Computed values

## 4H-SiC (P63mc), C on Si's site next to N on C's site, in its lowest form at each charge
r2SCAN results
remark: not checked against measurements
min eig(Pij), elastic dipole tensor, q = -1, EF − E_VBM = 0 (positive for expansion): -18.5 eV
middle eigenvalue of the elastic dipole tensor, charge state -1, EF at the valence band maximum (positive for lattice expansion): -16.0 eV
highest principal component of the elastic dipole tensor, P_max (charge state -1, Fermi level at the valence band maximum, positive for expansion of the host): 4.9 eV

## monoclinic HfO2 (P21/c), Zr on Hf's site next to interstitial Cu, in its lowest form at each charge
HSE06 results
remark: the supercell may bias an open shell's anisotropy; not checked against measurements
min eig(Pij), elastic dipole tensor, q = +2, EF − E_VBM = 0 (positive for expansion): 2.7 eV
middle eigenvalue of the elastic dipole tensor, charge state +2, EF at the valence band maximum (positive for lattice expansion): 10.9 eV
highest principal component of the elastic dipole tensor, P_max (charge state +2, Fermi level at the valence band maximum, positive for expansion of the host): 14.9 eV